Fe3O4 [Fd-3m], Br substituting for Fe (4-fold site), 1 in 12 | HISS | net μ_spin per cell: 29 μB | maximum spin magnetic moment on a single atom: 4.128 μB
orthorhombic Bi2OSF2 [Pmc2_1], tin substituting for bismuth (7-fold site), site fraction 1/8 | rVV10 | net μ_spin per cell: 1 μB | maximum spin magnetic moment on a single atom: 0.153 μB
monoclinic pentavanadium octasulfide [C2/m], indium substituting for vanadium (site 3 of 3), site fraction 1/10 | HSE12s | net μ_spin per cell: 16 μB | maximum spin magnetic moment on a single atom: 1.910 μB
rhombohedral cadmium cyanamide [R-3m], manganese substituting for cadmium, 6.25% Mn doping | r²SCAN | net μ_spin per cell: 5 μB | maximum spin magnetic moment on a single atom: 4.411 μB